r²SCAN predicts that cobalt substituted for silicon at the (112)[1$\bar{1}$0] symmetrical tilt grain boundary in C11b-structured WSi$_2$ (ground-state solute position, one solute per 0.82 nm² of boundary) has a shortest Co-Si distance from the solute of 2.19 Å, a shortest Co-W distance from the solute of 2.54 Å, a Bader charge of the Co solute of -0.58 e, a Hirshfeld magnetic moment of the Co solute of 1.24 μB and a Voronoi volume of the Co solute of 13.8 Å³.